PBEsol on r²SCAN+rVV10 geometries predicts that (Al_Hf, V_O) defect pair at the 180° domain wall parallel to (010) in the polar orthorhombic Pca2₁ phase of Hf0.5Zr0.5O2 (polar layers in register with no change of tetragonal pattern, alternating cation planes normal to c, complex with q = +1 at (0, 0, 0) and (-0.25, -0.25, 0.25) referred to the non-polar parent cell, O site in 3-fold coordination, domain boundary area of 53 Å² per complex, boundary moving while oxygen ions remain in their cation tetrahedra) (remark: not checked against measurements) has a pristine-wall migration barrier for the same area of wall of 0.127 eV.
one-shot HSE06 on r²SCAN+rVV10 orbitals and geometries predicts that an unsupported (111) nanosheet of 5 cation layers taken from the cubic P-43m polymorph of ZrO2 (each surface carrying 4 added H2O per 45 Å²) (remark: not checked against measurements) has an energy of the parent bulk crystal relative to the bulk monoclinic (P21/c) phase of 126.6 meV per cation.
PBE0-D3(BJ) gives the gas-phase reaction BiMe2(iPr) → BiMe2 + iPr (remark: not checked against measurements) a BDE at 298 K of 181.3 kJ/mol and a ΔS of reaction at T = 298 K and p = 1 bar of 188 J/(mol K).
r²SCAN+rVV10 predicts that a gain peak (mostly the antisymmetric Si-O stretch of O bonded to two Si) in the infrared difference spectrum (after less before, reacting groups only, field normal to the surface, 20 cm-1 line width) of the step O-H* + O-SiMe2(NMe2)* → (O)2SiMe2* + HNMe2 (earlier: SiMe2(NMe2)2 binds at O-H and loses NMe2 as HNMe2) on amorphous SiO2 with 4.1 OH per nm² (1.5 nm² cell) (remark: such values missed their lab check in r2SCAN+rVV10; one small patch, and a learned potential made the glass; the product may have lower forms) has a harmonic wavenumber of 1046 1/cm.